Simulation summary

ilmenite-type NaNbO3
functional: G0W0 with the Bethe-Salpeter equation (from r²SCAN)
computed optical bandgap at the G0W0/BSE level: 4.97 eV
G0W0-BSE energy of the first direct exciton: 4.97 eV
computed exciton binding energy included in the optical gap: 1.37 eV
measured: NaNbO3 (Pbcm): band gap = 3.26 eV

rhombohedral BeB2O4 [#148]
functional: G0W0 with the Bethe-Salpeter equation (from r²SCAN)
computed optical bandgap at the G0W0/BSE level: 10.20 eV
G0W0-BSE energy of the first direct exciton: 10.20 eV
computed exciton binding energy included in the optical gap: 0.75 eV

rhombohedral SrCaSi2F12 [#166]
functional: G0W0 with the Bethe-Salpeter equation (from r²SCAN)
computed optical bandgap at the G0W0/BSE level: 11.64 eV
computed exciton binding energy included in the optical gap: 1.28 eV

trigonal Ge3SiO8 [#154]
functional: G0W0 with the Bethe-Salpeter equation (from r²SCAN)
computed optical bandgap at the G0W0/BSE level: 6.48 eV
G0W0-BSE energy of the first direct exciton: 6.54 eV
computed exciton binding energy included in the optical gap: 0.84 eV

rhombohedral Mg2ScNbO6 [#146]
functional: G0W0 with the Bethe-Salpeter equation (from r²SCAN)
remark: estimated for the indirect exciton, with the direct one at 5.00 eV
computed optical bandgap at the G0W0/BSE level: 4.87 eV

Li3PO4 [Pnma]
functional: G0W0 with the Bethe-Salpeter equation (from r²SCAN)
computed optical bandgap at the G0W0/BSE level: 8.49 eV
G0W0-BSE energy of the first direct exciton: 8.49 eV
computed exciton binding energy included in the optical gap: 1.29 eV
measured: band gap = 8.0 eV (γ, single crystal)

monoclinic LiLuScTaO6 [#6]
functional: G0W0 with the Bethe-Salpeter equation (from r²SCAN)
computed optical bandgap at the G0W0/BSE level: 5.69 eV
G0W0-BSE energy of the first direct exciton: 5.69 eV
computed exciton binding energy included in the optical gap: 0.65 eV

ThNI [P4/nmm]
functional: G0W0 with the Bethe-Salpeter equation (from r²SCAN)
remark: estimated for the indirect exciton, with the direct one at 4.14 eV
computed optical bandgap at the G0W0/BSE level: 3.99 eV